gas-phase oxidative addition of SiH$_{2}$Cl$_{2}$ to Ru(CO)$_{4}$ to form Ru(SiH$_{2}$Cl)Cl(CO)$_{4}$ / CCSD(T)//ωB97X-D3(BJ) (remark: the same calculation in ωB97M-V missed its lab check on activation energies; its basis overbinds saddles with such heavy atoms, so the barrier is probably too low) / activation enthalpy at 298 K relative to the separated reactants on the singlet surface: -1.9 kJ mol⁻¹
initially clean Ge(100)-p(2×2) with buckled dimers after adsorption of 0.8 HCl molecules per nm², removal of one surface atom as GeCl(g), in-plane supercell area: 1.28 nm2 / r2SCAN+rVV10 (remark: not checked against measurements; an upper bound) / removal energy at the easiest site found, with any ligands taken from the surface: 4.67 eV